RPBE//rev-vdW-DF2 run on decomposition of surface-bound CH₃CH₂I to surface-bound CH₂CH₂I and H on Ir(111) with 11.6 coadsorbed F atoms per nm², supercell area of 1.03 nm² finished: activation energy from the adsorbed reactant = 1.55 eV, activation energy of the reverse reaction from the separately adsorbed products = 0.87 eV, ΔE_a,app (covered − clean), with gas-phase reference states = 0.28 eV
r2SCAN+rVV10//rev-vdW-DF2 run on *NH₃ → *NH₂ + *H on C₂H₅*-precovered Ru(0001), 3.9 C₂H₅* nm⁻², supercell area of 1.02 nm² (remark: the same calculation in rev-vdW-DF2 missed its lab check on clean surfaces' barriers) finished: activation energy from the adsorbed reactant = 1.37 eV, activation energy of the reverse reaction from the separately adsorbed products = 1.69 eV, apparent activation barrier, referenced to the gas-phase reactant = 0.55 eV, ΔE_a,app (covered − clean), with gas-phase reference states = 0.61 eV